r2SCAN meta-GGA run on Ga5P3Sb2 [R3m] finished: ρ_calc = 4.830 g cm⁻³, mean nearest-neighbor separation = 2.415 Å, lattice parameter a = 4.048 Å, c-axis lattice parameter = 49.78 Å, average of the 4 shortest interatomic distances from the Ga site = 2.486 Å